Simulation summary

Crystal  Case  Method  Remark  Result
amorphous SiO2 with 4.1 OH per nm²  etch step (*O)3SiF + CHF3(g) → (*O)2SiF2 + *OCHF2 (CHF3 breaking the Si-O back bond), at the Si that starts bonded to F at 1.58, O at 1.60, O at 1.61 and O at 1.63 Å, whose 1.63 Å bond breaks, 1.45 nm² cell  transition-state theory on rev-vdW-DF2//r²SCAN+rVV10  r2SCAN+rVV10 missed its lab check on barriers; one patch of a glass that a learned potential made; one site of one small amorphous model; the reference surface relaxed to a lower form; the saddle may be that of another motion; the surface is metastable, as it has a lower form  log10 of the rate of crossing the barrier in s⁻¹ (from the gas at 1 Torr, per free site, 25 °C) -31.0; log10 of the rate of crossing the barrier in s⁻¹ (from the gas at 1 Torr, per free site, 250 °C) -17.0; log10 of the rate of crossing the barrier in s⁻¹ (from the gas at 1 Torr, per free site, 600 °C) -9.4; log10 of the rate constant of crossing the barrier in s⁻¹ (from the adsorbed state, 25 °C) -24.6; log10 of the rate constant of crossing the barrier in s⁻¹ (from the adsorbed state, 250 °C) -8.9; log10 of the rate constant of crossing the barrier in s⁻¹ (from the adsorbed state, 600 °C) -0.5
clean Si(001)-2×1, strained by +1.5% in its plane  reaction Si2H6(g) → SiH3* + SiH3* (dissociative adsorption; the two halves go to the two atoms of one dimer) at whichever two nearby dimer atoms give the lowest path (bare Si and bare Si), 2.44 nm² cell  transition-state theory on rev-vdW-DF2//r²SCAN+rVV10  r2SCAN+rVV10 missed its lab check on barriers; a lower path may exist  log10 of the rate of crossing the barrier in s⁻¹ (from the gas at 1 Torr, per free site, 400 °C) 0.9; log10 of the rate of crossing the barrier in s⁻¹ (from the gas at 1 Torr, per free site, 600 °C) 1.2; log10 of the rate of crossing the barrier in s⁻¹ (from the gas at 1 Torr, per free site, 800 °C) 1.4; log10 of the rate of crossing the barrier in s⁻¹ (from the gas at 1 Torr, per free site, 1000 °C) 1.6; log10 of the rate constant of crossing the barrier in s⁻¹ (from the adsorbed state, 400 °C) 8.4; log10 of the rate constant of crossing the barrier in s⁻¹ (from the adsorbed state, 600 °C) 9.4